gaseous GaCl(PH3) (name: chloro(phosphine)gallium) was studied in ωB97M-V without VV10//ωB97X-D3(BJ), where its permanent dipole moment (PDM) equals 2.79 D. Within PBE0-D3(BJ), gaseous Hf(SiCl3)(NMe2)3 is found to have a dipole moment of the molecule, μ of 6.16 D, an orbital energy of the HOMO of -6.70 eV, a calculated HOMO–LUMO gap of 5.85 eV, a ZPE correction to the electronic energy of 658.3 kJ mol⁻¹, a S⦵(298 K) of 662 J/(mol K) and a harmonic wavenumber of the most intense infrared absorption of 519 1/cm. Within ωB97X-D3(BJ), gaseous Hf(OSiH2OSiH2OH)(CH3O)(MeCp)(CH3) is found to have an electric dipole magnitude of 2.39 D. gaseous Ru(CH2CHCHCH2)(PhEt) (PhEt: ethylbenzene) was studied in PBE0-D3(BJ), where its static dipole moment equals 2.28 D, its E(HOMO) equals -5.34 eV, its calculated HOMO-LUMO gap equals 5.08 eV, its zero-point correction equals 649.3 kJ mol⁻¹ and its standard absolute entropy, 298 K equals 460 J/(mol K). gaseous IrCp(C2H4) (name: (cyclopentadienyl)(ethylene)iridium) was studied in ωB97M-V without VV10//ωB97X-D3(BJ), where its permanent dipole moment (PDM) equals 1.58 D. Within ωB97M-V without VV10//ωB97X-D3(BJ), gaseous Ir(OH)3 (name: trihydroxoiridium) is found to have a permanent dipole moment (PDM) of 3.68 D. the Te + Bi system (two neutral atoms in free space) (lowest-energy state found, μ > 0 for Bi(δ+) polarity) was studied in scalar-relativistic r²SCAN, where its dipole at 0.9 Å internuclear separation equals -0.58 D, its dipole at 1 Å internuclear separation equals -0.26 D, its dipole at 1.1 Å internuclear separation equals -0.56 D, its dipole at 1.2 Å internuclear separation equals -0.57 D, its dipole at 1.3 Å internuclear separation equals -0.54 D and its dipole at 1.4 Å internuclear separation equals -0.52 D. Within ωB97M-V without VV10//ωB97X-D3(BJ), gaseous ReMe3 (name: trimethylrhenium) is found to have a permanent dipole moment (PDM) of 0.22 D.